1. Zr8C3N5 in #1, C_N⁰ (site 5 of 5), simulation box of 32 atoms: GGA-PBEsol average outward relaxation of the first-neighbor shell around the defect -0.004 Å, maximum host-atom displacement Δr_max 0.016 Å
2. GeSb2Te4 in #166, V_Sb⁰, simulation box of 28 atoms: r²SCAN average outward relaxation of the first-neighbor shell around the defect -0.142 Å, maximum host-atom displacement Δr_max 0.260 Å
3. Ga2AlAs3 in P3m1, (11-20) surface, 6.1 Å film: GGA-PBEsol conduction band minimum below the vacuum level 4.87 eV
4. In4TeSeS2 in #156, Bi_Te, (0001) biaxial strain ε_∥ = -1.5% (ordered-cell indexing), 1 of 4 sublattice sites: PBE+D4 (remark: doubtful: the moment doesn't fit the electron count, so bands are partly filled on this k-mesh) M_tot per cell 0.648 μB, max. atomic spin moment m_s 0.345 μB
5. Ga2Al2AsSb3 in #160: PBE0 computed energy gap 1.69 eV
6. MnVO4 in #65: GGA-PBEsol electronic density of states near the Fermi level (within about 0.2 eV) 0.481 states/eV per atom, DOS spin polarization near E_F -22.54 %, max. atomic spin moment m_s 2.597 μB, Hill shear modulus 120.0 GPa, polycrystalline Young's modulus (Hill) 304.6 GPa
7. Al3NO3 in #166: HSE06 computed maximum bandgap in the neighbourhood of the Fermi energy 5.775 eV, computed E_LUMO − E_HOMO 5.775 eV
8. Y2ScAlN4 in #160: MACE-MPA-0 (machine-learned potential) K_0 185 GPa
9. TaMoS3Se in #156, As_S (site 2 of 3), doped with 16.7% arsenic: PBE+D3(BJ) (remark: doubtful) electronic density of states near the Fermi level (within about 0.4 eV) 0.544 states/eV per atom
10. Ta2VC3 in #139: GGA-PBE electronic density of states near the Fermi level (within about 0.2 eV) 0.395 states/eV per atom
11. calcite-type ScBO3 in R-3c: GGA-PBEsol cell length a 4.765 Å, cell length c 15.22 Å [measured: a = 4.75, c = 15.27 Å (calcite type)]
12. AlB2-type ZrB2 in #191, V_Zr⁰, simulation box of 24 atoms: GGA-PBE electronic density of states near the Fermi level (within about 0.4 eV) 0.185 states/eV per atom